Relaxed structures from a DFT study of interstitial H at the perfect basal screw dislocation in GaN (P63mc)

They can include metastable forms and reference structures, such as a clean host or a free molecule. Learned potentials proposed many of the starting structures, and made any amorphous part.

The defect in the perfect supercell (Ga288HN288, charge +3), relaxed in r2SCAN:
577
Lattice="16.5425 -15.5511 0 16.5425 15.5511 0 0 0 12.7345" pbc="T T T"
Ga 14.681 -12.96 0.009
N 14.701 -11.012 0.008
Ga 12.857 -10.37 0.003
Ga 18.386 -10.36 0.012
N 12.866 -8.42 0.003
N 18.381 -8.419 0.005
Ga 9.19 -7.782 0.002
Ga 14.7 -7.774 0.002
Ga 20.221 -7.773 0
N 9.191 -5.829 -0.001
N 14.704 -5.826 0
N 20.217 -5.825 -0.001
Ga 12.865 -5.188 -0.001
Ga 18.379 -5.184 0
N 12.866 -3.236 -0.001
N 18.379 -3.234 0.001
N 23.891 -3.235 0
N 29.403 -3.239 0
Ga 14.704 -2.596 0.001
Ga 20.217 -2.594 0.001
Ga 25.729 -2.597 0.002
N 20.216 -0.643 0
N 25.729 -0.645 0.001
N 31.24 -0.649 0.001
Ga 23.89 -0.005 0
Ga 29.398 -0.01 0.001
N 18.379 1.949 -0.001
N 23.891 1.947 0.001
N 29.401 1.944 0.003
Ga 14.705 2.587 -0.001
Ga 20.217 2.588 0.001
Ga 25.728 2.586 0.003
N 20.217 4.54 -0.001
N 25.731 4.538 0.002
Ga 23.893 5.178 0
N 23.894 7.13 0
Ga 9.191 7.771 -0.001
Ga 14.702 7.767 -0.001
Ga 20.218 7.769 0
Ga 14.696 12.945 0.001
N 18.446 -13.655 0.115
H 2.396 1.595 0.969
N 15.585 -13.608 1.605
N 11.945 -11.013 1.597
N 17.448 -10.981 1.601
Ga 21.148 -10.354 1.599
Ga 15.598 -10.347 1.6
N 10.109 -8.421 1.593
N 15.619 -8.408 1.596
N 21.138 -8.411 1.593
Ga 11.945 -7.78 1.595
Ga 17.459 -7.773 1.597
Ga 22.979 -7.775 1.591
N 6.434 -5.829 1.59
N 11.947 -5.828 1.592
N 17.46 -5.825 1.592
N 22.974 -5.825 1.59
Ga 10.109 -5.19 1.59
Ga 15.621 -5.186 1.592
Ga 21.136 -5.185 1.591
Ga 26.648 -5.19 1.59
N 4.597 -3.238 1.589
N 10.11 -3.237 1.589
N 15.623 -3.235 1.592
N 21.135 -3.234 1.592
N 26.647 -3.238 1.592
Ga 6.437 -2.601 1.588
Ga 11.948 -2.597 1.591
Ga 17.46 -2.595 1.593
Ga 22.973 -2.596 1.593
Ga 28.484 -2.6 1.594
N 0.909 -0.655 1.585
N 6.432 -0.644 1.583
N 11.948 -0.645 1.589
N 17.46 -0.643 1.591
N 22.973 -0.644 1.593
N 28.484 -0.647 1.594
Ga 4.601 -0.015 1.582
Ga 10.111 -0.007 1.587
Ga 15.622 -0.004 1.589
Ga 21.135 -0.004 1.591
Ga 26.645 -0.007 1.593
Ga 32.152 -0.016 1.594
N 10.11 1.946 1.588
N 15.623 1.948 1.59
N 21.135 1.948 1.592
N 26.646 1.946 1.595
N 4.587 1.952 1.572
Ga 6.447 2.586 1.592
Ga 11.949 2.586 1.59
Ga 17.461 2.588 1.592
Ga 22.973 2.587 1.594
Ga 28.479 2.586 1.598
N 6.433 4.538 1.588
N 11.947 4.538 1.589
N 17.461 4.54 1.59
N 22.974 4.539 1.593
Ga 10.11 5.178 1.588
Ga 15.622 5.178 1.589
Ga 21.136 5.179 1.59
Ga 26.647 5.178 1.594
N 10.107 7.13 1.59
N 15.622 7.131 1.59
N 21.137 7.132 1.591
Ga 11.946 7.769 1.591
Ga 17.46 7.769 1.591
Ga 22.976 7.769 1.592
N 11.944 9.722 1.591
N 17.459 9.725 1.589
Ga 15.617 10.355 1.59
Ga 21.139 10.357 1.59
N 15.615 12.31 1.592
Ga 17.451 12.931 1.597
Ga 17.344 -12.887 1.684
N 18.369 -13.599 3.172
Ga 14.672 -12.962 3.209
N 14.699 -11.011 3.191
N 20.215 -11.005 3.178
Ga 12.857 -10.37 3.19
Ga 18.382 -10.354 3.2
N 12.865 -8.42 3.187
N 18.379 -8.412 3.188
N 23.893 -8.42 3.182
Ga 9.19 -7.781 3.186
Ga 14.7 -7.774 3.192
Ga 20.219 -7.772 3.187
N 9.19 -5.829 3.183
N 14.703 -5.825 3.186
N 20.217 -5.824 3.183
N 25.73 -5.829 3.182
Ga 7.353 -5.19 3.181
Ga 12.864 -5.188 3.184
Ga 18.378 -5.185 3.185
Ga 23.892 -5.187 3.182
N 7.353 -3.237 3.18
N 12.866 -3.236 3.183
N 18.379 -3.234 3.184
N 23.891 -3.236 3.184
N 29.404 -3.238 3.185
Ga 3.675 -2.6 3.179
Ga 9.192 -2.599 3.182
Ga 14.704 -2.596 3.185
Ga 20.217 -2.595 3.185
Ga 25.729 -2.598 3.186
N 3.67 -0.64 3.171
N 9.19 -0.646 3.179
N 14.704 -0.644 3.182
N 20.217 -0.643 3.183
N 25.729 -0.645 3.186
N 31.241 -0.646 3.185
Ga 1.829 -0.015 3.183
Ga 7.354 -0.009 3.178
Ga 12.866 -0.006 3.18
Ga 18.379 -0.004 3.182
Ga 23.89 -0.005 3.184
Ga 29.399 -0.01 3.187
N 7.352 1.945 3.179
N 12.867 1.947 3.18
N 18.379 1.948 3.183
N 23.891 1.947 3.186
N 29.393 1.944 3.192
Ga 3.677 2.601 3.182
Ga 9.194 2.585 3.18
Ga 14.705 2.587 3.183
Ga 20.217 2.588 3.185
Ga 25.728 2.586 3.188
N 9.19 4.538 3.179
N 14.704 4.539 3.181
N 20.217 4.54 3.183
N 25.731 4.538 3.187
Ga 7.355 5.18 3.181
Ga 12.865 5.177 3.18
Ga 18.379 5.179 3.181
Ga 23.893 5.178 3.184
N 12.864 7.13 3.182
N 18.379 7.132 3.182
N 23.894 7.131 3.184
Ga 9.19 7.77 3.183
Ga 14.702 7.768 3.183
Ga 20.218 7.769 3.184
N 14.701 9.721 3.183
N 20.218 9.722 3.181
Ga 12.862 10.36 3.182
Ga 18.38 10.357 3.182
N 18.38 12.313 3.182
Ga 14.697 12.949 3.186
N 15.621 -13.605 4.782
Ga 17.457 -12.966 4.792
N 11.945 -11.014 4.782
N 17.46 -11.014 4.781
Ga 15.62 -10.371 4.783
Ga 21.14 -10.368 4.775
N 10.108 -8.421 4.777
N 15.623 -8.42 4.779
N 21.136 -8.419 4.775
Ga 11.945 -7.781 4.78
Ga 17.459 -7.775 4.783
Ga 22.976 -7.779 4.775
N 6.433 -5.828 4.773
N 11.947 -5.829 4.776
N 17.46 -5.826 4.777
N 22.973 -5.828 4.774
Ga 10.109 -5.19 4.774
Ga 15.622 -5.186 4.777
Ga 21.136 -5.186 4.775
Ga 26.648 -5.19 4.774
N 4.594 -3.236 4.769
N 10.11 -3.238 4.773
N 15.623 -3.235 4.776
N 21.135 -3.235 4.776
N 26.647 -3.238 4.776
Ga 6.434 -2.599 4.772
Ga 11.948 -2.598 4.775
Ga 17.461 -2.595 4.777
Ga 22.973 -2.596 4.777
Ga 28.484 -2.6 4.778
N 0.914 -0.645 4.77
N 6.431 -0.645 4.768
N 11.948 -0.645 4.772
N 17.461 -0.644 4.775
N 22.972 -0.644 4.776
N 28.485 -0.647 4.779
Ga 4.595 -0.008 4.766
Ga 10.11 -0.007 4.77
Ga 15.622 -0.005 4.773
Ga 21.135 -0.004 4.774
Ga 26.646 -0.007 4.777
Ga 32.158 -0.009 4.777
N 4.59 1.948 4.763
N 10.11 1.946 4.77
N 15.623 1.947 4.773
N 21.135 1.948 4.776
N 26.645 1.946 4.781
Ga 6.434 2.587 4.77
Ga 11.949 2.586 4.773
Ga 17.461 2.587 4.775
Ga 22.974 2.587 4.778
Ga 28.479 2.585 4.787
N 6.431 4.538 4.771
N 11.947 4.538 4.772
N 17.461 4.54 4.773
N 22.974 4.539 4.777
Ga 10.11 5.178 4.771
Ga 15.622 5.178 4.772
Ga 21.136 5.178 4.774
Ga 26.648 5.178 4.779
N 10.108 7.13 4.773
N 15.622 7.131 4.774
N 21.137 7.131 4.774
Ga 11.946 7.769 4.774
Ga 17.46 7.769 4.775
Ga 22.976 7.77 4.776
N 11.944 9.722 4.774
N 17.459 9.722 4.772
Ga 15.62 10.359 4.773
Ga 21.138 10.361 4.771
N 15.62 12.314 4.775
Ga 17.457 12.948 4.774
N 18.383 -13.608 6.375
Ga 14.701 -12.967 6.378
N 14.705 -11.015 6.376
N 20.218 -11.013 6.364
Ga 12.864 -10.374 6.372
Ga 18.381 -10.372 6.373
N 12.867 -8.422 6.371
N 18.379 -8.422 6.372
N 23.893 -8.421 6.365
Ga 9.19 -7.782 6.37
Ga 14.703 -7.781 6.373
Ga 20.218 -7.778 6.368
N 9.191 -5.83 6.366
N 14.705 -5.83 6.369
N 20.216 -5.828 6.367
N 25.73 -5.829 6.366
Ga 7.353 -5.191 6.364
Ga 12.866 -5.19 6.367
Ga 18.379 -5.187 6.368
Ga 23.892 -5.188 6.365
N 7.353 -3.237 6.362
N 12.867 -3.238 6.366
N 18.379 -3.236 6.368
N 23.891 -3.237 6.368
N 29.405 -3.238 6.368
Ga 3.677 -2.601 6.362
Ga 9.192 -2.599 6.365
Ga 14.704 -2.597 6.368
Ga 20.217 -2.595 6.369
Ga 25.729 -2.598 6.369
N 3.675 -0.646 6.358
N 9.19 -0.646 6.362
N 14.705 -0.645 6.365
N 20.216 -0.643 6.367
N 25.728 -0.646 6.369
N 31.243 -0.646 6.368
Ga 1.839 -0.012 6.361
Ga 7.354 -0.008 6.359
Ga 12.867 -0.006 6.363
Ga 18.378 -0.004 6.365
Ga 23.89 -0.005 6.367
Ga 29.403 -0.008 6.369
N 7.352 1.945 6.358
N 12.868 1.946 6.363
N 18.379 1.948 6.367
N 23.892 1.947 6.37
N 29.408 1.945 6.374
Ga 3.679 2.587 6.36
Ga 9.192 2.585 6.362
Ga 14.705 2.587 6.366
Ga 20.217 2.587 6.368
Ga 25.729 2.586 6.373
N 9.19 4.538 6.363
N 14.704 4.539 6.364
N 20.217 4.539 6.366
N 25.731 4.538 6.371
Ga 7.354 5.179 6.362
Ga 12.866 5.178 6.363
Ga 18.379 5.178 6.364
Ga 23.893 5.178 6.368
N 12.865 7.13 6.365
N 18.38 7.131 6.365
N 23.894 7.131 6.367
Ga 9.189 7.77 6.366
Ga 14.703 7.769 6.366
Ga 20.218 7.769 6.366
N 14.702 9.722 6.365
N 20.218 9.723 6.363
Ga 12.863 10.36 6.365
Ga 18.379 10.359 6.362
N 18.38 12.314 6.362
Ga 14.699 12.95 6.367
Ga 4.599 -0.011 7.947
N 4.597 1.944 7.948
Ga 6.439 2.586 7.949
N 15.628 -13.608 7.971
Ga 17.462 -12.968 7.962
N 11.949 -11.015 7.966
N 17.464 -11.018 7.97
Ga 15.623 -10.374 7.966
Ga 21.142 -10.37 7.951
N 10.11 -8.422 7.961
N 15.624 -8.424 7.964
N 21.136 -8.42 7.958
Ga 11.948 -7.782 7.963
Ga 17.46 -7.781 7.964
Ga 22.976 -7.779 7.957
N 6.434 -5.829 7.956
N 11.948 -5.83 7.96
N 17.461 -5.83 7.961
N 22.973 -5.828 7.958
Ga 10.11 -5.191 7.957
Ga 15.622 -5.189 7.96
Ga 21.136 -5.186 7.957
Ga 26.648 -5.19 7.956
N 4.596 -3.238 7.952
N 10.111 -3.238 7.956
N 15.623 -3.237 7.959
N 21.135 -3.235 7.959
N 26.647 -3.238 7.959
Ga 6.436 -2.601 7.954
Ga 11.949 -2.599 7.958
Ga 17.46 -2.595 7.96
Ga 22.973 -2.596 7.96
Ga 28.484 -2.6 7.959
N 0.917 -0.647 7.952
N 6.434 -0.647 7.952
N 11.949 -0.646 7.956
N 17.46 -0.644 7.958
N 22.972 -0.644 7.96
N 28.485 -0.646 7.96
Ga 10.111 -0.008 7.952
Ga 15.622 -0.004 7.956
Ga 21.134 -0.004 7.958
Ga 26.646 -0.007 7.96
Ga 32.162 -0.012 7.958
N 10.113 1.945 7.951
N 15.623 1.948 7.957
N 21.135 1.948 7.96
N 26.651 1.946 7.964
Ga 11.95 2.586 7.955
Ga 17.461 2.587 7.959
Ga 22.973 2.587 7.962
Ga 28.488 2.585 7.966
N 6.434 4.538 7.955
N 11.948 4.538 7.955
N 17.461 4.54 7.957
N 22.974 4.539 7.96
Ga 10.111 5.178 7.953
Ga 15.622 5.178 7.955
Ga 21.136 5.178 7.957
Ga 26.651 5.177 7.962
N 10.108 7.13 7.956
N 15.622 7.13 7.957
N 21.137 7.131 7.957
Ga 11.946 7.769 7.957
Ga 17.46 7.768 7.957
Ga 22.976 7.769 7.959
N 11.944 9.721 7.957
N 17.459 9.721 7.954
Ga 15.62 10.358 7.955
Ga 21.139 10.359 7.953
N 15.621 12.313 7.958
Ga 17.459 12.946 7.952
N 20.222 -11.012 9.549
N 23.894 -8.419 9.548
Ga 20.218 -7.774 9.548
N 9.191 -5.83 9.55
N 20.216 -5.826 9.55
N 25.73 -5.829 9.549
Ga 7.354 -5.191 9.547
Ga 23.893 -5.187 9.548
N 7.354 -3.238 9.546
N 12.867 -3.238 9.55
Ga 3.679 -2.606 9.544
Ga 9.193 -2.6 9.548
N 3.677 -0.648 9.543
N 9.193 -0.647 9.546
N 14.705 -0.645 9.549
N 31.24 -0.648 9.549
Ga 1.843 -0.024 9.534
Ga 7.358 -0.01 9.541
Ga 12.867 -0.006 9.547
Ga 18.378 -0.004 9.549
N 7.363 1.944 9.535
N 12.867 1.947 9.547
Ga 3.691 2.591 9.533
Ga 9.201 2.586 9.542
Ga 14.705 2.587 9.55
N 9.193 4.538 9.546
N 14.704 4.539 9.548
Ga 7.359 5.181 9.542
Ga 12.866 5.177 9.546
Ga 18.379 5.179 9.548
N 12.864 7.13 9.549
N 18.379 7.132 9.549
Ga 9.191 7.771 9.549
Ga 14.702 7.767 9.549
Ga 20.219 7.767 9.55
N 14.7 9.72 9.547
N 20.219 9.72 9.546
Ga 12.861 10.359 9.548
Ga 18.381 10.352 9.543
N 18.382 12.307 9.541
Ga 14.696 12.947 9.547
N 18.392 -13.615 9.577
Ga 14.7 -12.968 9.556
N 14.71 -11.018 9.563
Ga 12.865 -10.374 9.556
Ga 18.389 -10.37 9.553
N 12.869 -8.423 9.555
N 18.38 -8.425 9.558
Ga 9.19 -7.782 9.552
Ga 14.705 -7.782 9.555
N 14.705 -5.831 9.553
Ga 12.866 -5.19 9.55
Ga 18.379 -5.185 9.55
N 18.379 -3.235 9.552
N 23.891 -3.236 9.551
N 29.403 -3.239 9.55
Ga 14.704 -2.596 9.551
Ga 20.217 -2.595 9.552
Ga 25.729 -2.598 9.552
N 20.216 -0.643 9.551
N 25.729 -0.645 9.552
Ga 23.89 -0.005 9.55
Ga 29.4 -0.01 9.551
N 18.379 1.948 9.55
N 23.892 1.947 9.552
N 29.413 1.944 9.561
Ga 20.217 2.588 9.552
Ga 25.729 2.586 9.554
N 20.217 4.54 9.55
N 25.731 4.538 9.553
Ga 23.893 5.178 9.55
N 23.894 7.13 9.55
Ga 17.43 -12.95 11.092
N 11.946 -11.014 11.146
Ga 21.153 -10.347 11.123
N 10.109 -8.421 11.144
N 15.628 -8.425 11.149
N 21.14 -8.407 11.14
Ga 11.946 -7.781 11.145
Ga 17.462 -7.775 11.147
Ga 22.981 -7.773 11.141
N 6.435 -5.83 11.14
N 11.948 -5.83 11.143
N 17.461 -5.827 11.144
N 22.975 -5.824 11.141
Ga 10.11 -5.19 11.14
Ga 15.622 -5.186 11.142
Ga 21.136 -5.186 11.141
Ga 26.648 -5.19 11.14
N 4.599 -3.241 11.134
N 10.11 -3.238 11.14
N 15.623 -3.236 11.143
N 21.135 -3.235 11.143
N 26.647 -3.237 11.143
Ga 6.439 -2.602 11.137
Ga 11.949 -2.598 11.142
Ga 17.461 -2.594 11.144
Ga 22.973 -2.596 11.144
Ga 28.484 -2.601 11.143
N 0.899 -0.668 11.109
N 6.436 -0.646 11.136
N 11.948 -0.645 11.139
N 17.46 -0.643 11.142
N 22.972 -0.644 11.143
N 28.485 -0.647 11.144
Ga 4.603 -0.016 11.129
Ga 10.112 -0.007 11.137
Ga 15.622 -0.004 11.14
Ga 21.135 -0.004 11.141
Ga 26.645 -0.007 11.143
Ga 32.147 -0.024 11.141
N 4.621 1.943 11.112
N 10.111 1.946 11.138
N 15.623 1.948 11.141
N 21.135 1.948 11.143
N 26.648 1.946 11.145
Ga 6.467 2.589 11.123
Ga 11.95 2.586 11.14
Ga 17.461 2.588 11.143
Ga 22.973 2.587 11.145
Ga 28.481 2.586 11.147
N 6.437 4.54 11.136
N 11.947 4.538 11.139
N 17.461 4.54 11.141
N 22.974 4.539 11.143
Ga 10.111 5.178 11.138
Ga 15.622 5.178 11.139
Ga 21.136 5.179 11.141
Ga 26.648 5.178 11.144
N 10.108 7.13 11.14
N 15.622 7.131 11.141
N 21.137 7.131 11.142
Ga 11.946 7.769 11.141
Ga 17.46 7.769 11.142
Ga 22.977 7.768 11.143
N 11.944 9.721 11.141
N 17.459 9.724 11.139
Ga 15.616 10.352 11.139
Ga 21.14 10.355 11.136
N 15.613 12.307 11.14
Ga 17.45 12.917 11.125
N 15.638 -13.615 11.17
N 17.473 -11.032 11.165
Ga 15.618 -10.37 11.154
N 20.23 -10.982 12.725
N 23.893 -8.419 12.733
N 25.73 -5.829 12.733
Ga 7.353 -5.191 12.731
Ga 23.893 -5.186 12.733
N 7.353 -3.237 12.73
Ga 3.686 -2.62 12.728
Ga 9.193 -2.599 12.732
N 3.675 -0.655 12.721
N 9.192 -0.646 12.73
N 14.704 -0.644 12.733
Ga 1.814 -0.158 12.692
Ga 7.357 -0.008 12.726
Ga 12.866 -0.006 12.731
Ga 18.378 -0.003 12.733
N 7.354 1.947 12.728
N 12.867 1.947 12.731
Ga 9.197 2.586 12.731
Ga 3.811 2.663 12.676
N 9.191 4.538 12.73
N 14.704 4.539 12.732
Ga 7.356 5.181 12.73
Ga 12.865 5.177 12.731
Ga 18.379 5.179 12.732
N 12.864 7.13 12.733
N 18.379 7.133 12.733
N 14.7 9.72 12.733
N 20.218 9.725 12.731
Ga 12.861 10.359 12.732
Ga 18.379 10.357 12.73
N 18.378 12.319 12.729
